Task: estimate the r2SCAN+rVV10 result for Re1 Sn1 Te4 (space group P3m1) (remark: doubtful: it includes the strain energy of another functional's geometry).
Answer: ΔEf 0.1 eV atom⁻¹

Task: estimate the DFT (PBE) result for Bi2 Ni1 O6 Sn1 (space group Cm) (remark: not the ground state).
Answer: ΔEf -1.1 eV atom⁻¹

Q: What does MACE-MPA-0 (machine-learned potential) give for AuSb3 (space group I4/mmm)?
A: The ΔEf is 0.2 eV atom⁻¹.

Task: estimate the r2SCAN meta-GGA result for C3 Ge1 Si3 Sn1 (space group P3m1) (remark: doubtful: it includes the strain energy of another functional's geometry).
Answer: ΔEf 0.4 eV atom⁻¹

Q: What does LAK give for Mg1 Te4 Zn3 (space group Pmm2)?
A: The ΔEf is -0.7 eV atom⁻¹.

Q: What does DFT-LDA give for cesium manganese iodide (CsMnI3) (space group P63/mmc) (remark: doubtful: it includes the strain energy of another functional's geometry)?
A: The ΔEf is -1.0 eV atom⁻¹.

Q: What does DFT (PBEsol) give for C1 Hf1 Mo2 N2 (space group I4/mmm)?
A: The ΔEf is -0.6 eV atom⁻¹.

Q: What does DFT (PBEsol) give for S4 Se1 Zn5 (space group R3m)?
A: The ΔEf is -0.8 eV atom⁻¹.